DFT results

the gas-phase dissociative electron attachment e⁻ + W(PF3)2 → W(PF3)⁻ + PF3 by ωB97M-V//ωB97X-D3(BJ) (remark: not checked against measurements; a ground state's spin is unsure) → thermochemical threshold energy at 0 K 0.09 eV
F⁻ + FeF⁺ ion-pair channel of gas-phase FeF$_2$ under electron impact by B2GP-PLYP-D3(BJ)//ωB97X-D3(BJ) (remark: not checked against measurements) → thermochemical threshold energy at 0 K 10.55 eV